Crystal; Symmetry; Case; Method; Mean electron mass [m_e]
cubic rubidium selenide; -; +1.2% equibiaxial strain in (001); DFT-PBE; 0.32
YScN2; P3m1; at the lattice parameters of YAlN2; DFT-PBEsol; 0.59